Calculated properties

Formula & Case & Method & Result \\
\hline
gaseous Li(allyl)⁺ & doublet, cation of: (allyl)lithium & ωB97X-D3(BJ) & center-to-ligand d_min(Li–C) 2.223 angstrom; largest Li–C separation between centre and ligand 2.393 angstrom \\
gaseous Li(MeCp) & - & PBE0-D3(BJ) & shortest Li-C distance, centre to ligand 2.076 angstrom; longest Li–C coordination distance at the Li center 2.100 angstrom; q_IAO of the central Li 0.93 e; Bader charge of the central Li atom 0.87 e \\
gaseous [LiEt]2 & - & PBE0-D3(BJ) & shortest Li-C distance, centre to ligand 2.095 angstrom; longest Li–C coordination distance at the Li center 2.112 angstrom; q_IAO of the central Li 0.82 e; Bader charge of the central Li atom 0.88 e; central atom–central atom distance 2.167 angstrom \\